DFT results

Y2ScAlO6 [R-3], (11-20) surface, 5.5 Å film | PBEsol | conduction band minimum below the vacuum level 2.40 eV
InSbSe, two-dimensional crystal | HSEsol (remark: doubtful) | conduction band minimum below the vacuum level 3.73 eV
ordered Ba0.8Ca0.2Te(11-20) slab [R-3m, no. 166], thickness t = 7.2 Å | r2SCAN | conduction band minimum below the vacuum level 2.51 eV
K2MgGeS4 [I-42m], (100) surface, 7.6 Å film | PBEsol | conduction band minimum below the vacuum level 3.21 eV
BaSbO2Cl(100) slab [Cmcm, no. 63], thickness t = 5.8 Å | HSE06 | conduction band minimum below the vacuum level 3.34 eV
CoC4N2H4Cl2, P replacing C in a sheet, 1 of 8 replaced | r²SCAN+rVV10 (remark: doubtful) | conduction band minimum below the vacuum level 4.56 eV
Pb3CdTe4(11-20) slab [R-3m, no. 166], thickness t = 9.0 Å | PBEsol | conduction band minimum below the vacuum level 4.00 eV
AcCuF6(11-20) slab [R-3m, no. 166], thickness t = 10.7 Å | HSE12 | conduction band minimum below the vacuum level 7.19 eV
KInSbH(11-20) slab [R3m, no. 160], thickness t = 6.8 Å | LDA | conduction band minimum below the vacuum level 3.52 eV
In5P4As [I-4], (100) surface, 18.7 Å film | PBEsol | conduction band minimum below the vacuum level 3.86 eV
MgZn2F6(10-10) slab [P-31m, no. 162], thickness t = 13.3 Å | vdW-DF3-opt2 | conduction band minimum below the vacuum level 3.79 eV
Hf2Pt2S3Se5 [Cm, no. 8], two-dimensional crystal, layer number N = 1 | sX-LDA (remark: doubtful) | conduction band minimum below the vacuum level 5.19 eV
Cs2TeI4(101) slab [I4/mmm, no. 139], thickness t = 6.4 Å | r2SCAN | conduction band minimum below the vacuum level 3.21 eV
MgSc2MnO6(11-20) slab [R-3, no. 148], thickness t = 7.9 Å | PBEsol | conduction band minimum below the vacuum level 4.39 eV
InAl4P2As3(010) slab [Cm, no. 8], thickness t = 8.0 Å | SCAN+rVV10 | conduction band minimum below the vacuum level 4.16 eV
rutile GeO2 [P42/mnm], (100) surface, 4.4 Å film | PBEsol | conduction band minimum below the vacuum level 5.94 eV
Hf3SSe2Te3 [R3], sheet, 2 layers | HSE06+D3(BJ) | conduction band minimum below the vacuum level 4.62 eV
vacancy-ordered double perovskite Cs2SnBr6 [Fm-3m], (111) surface, 12.5 Å film | PBEsol | conduction band minimum below the vacuum level 4.74 eV
Ca3Al2O6(101) slab [I4/mmm, no. 139], thickness t = 10.8 Å | vdW-DF3-opt1 | conduction band minimum below the vacuum level 2.44 eV
ZnTe(100) slab [P42/mnm, no. 136], thickness t = 11.1 Å | HSE06 | conduction band minimum below the vacuum level 3.28 eV; vs experiment: ZnTe (zincblende, F-43m): electron affinity = 3.53 eV (300 K)
MgHg2S3 [Imm2], (010) surface, 18.4 Å film | PBEsol | conduction band minimum below the vacuum level 5.15 eV
BaSn2O3(110) slab [C2/c, no. 15], thickness t = 5.0 Å | r²SCAN+D3(BJ) | conduction band minimum below the vacuum level 2.66 eV
TlCuS [P4/nmm, no. 129], two-dimensional crystal, thickness of 2 layers | HSEsol | conduction band minimum below the vacuum level 2.53 eV
Ga2AlPAs2 [Imm2], (010) surface, 5.9 Å film | r2SCAN | conduction band minimum below the vacuum level 4.91 eV
CoTeBr [C2/m, no. 12], two-dimensional crystal, thickness of 3 layers | HSE06 | conduction band minimum below the vacuum level 4.16 eV
CsRbBi2S4 [C2], (100) surface, 11.8 Å film | HSE06 | conduction band minimum below the vacuum level 2.77 eV
InGa3P3Sb [P3m1], (11-20) surface, 10.1 Å film | PBEsol | conduction band minimum below the vacuum level 3.95 eV
Ga3NP2(010) slab [Imm2, no. 44], thickness t = 21.9 Å | PBEsol+D3(BJ) | conduction band minimum below the vacuum level 4.94 eV
ordered Hf0.5Zr0.5S2, two-dimensional crystal | MS0 | conduction band minimum below the vacuum level 5.11 eV
Sn3S4Se2, neutral S-on-Se antisite in a sheet, 36-atom cell | PBEsol (remark: doubtful) | conduction band minimum below the vacuum level 5.15 eV
KPF6(11-20) slab [R-3, no. 148], thickness t = 14.6 Å | HSE06 | conduction band minimum below the vacuum level 1.27 eV
LiAlO2(110) slab [I41/amd, no. 141], thickness t = 5.5 Å | r2SCAN | conduction band minimum below the vacuum level 1.70 eV